We ran r²SCAN on LaPtCuIn2 [P4/nmm] and found that its interband ε2 (0.5 eV) is 74, its interband ε2 (0.75 eV) is 41, its interband ε2 (1 eV) is 28, its interband ε2 (1.25 eV) is 22, its interband ε2 (1.5 eV) is 18 and its interband ε2 (2 eV) is 13.

We ran r2SCAN+rVV10 on TaMo4S10 [P1] and found that its nearest neighbours (Mo–S) is 2.40 Å and its nearest neighbours (Ta–S) is 2.43 Å.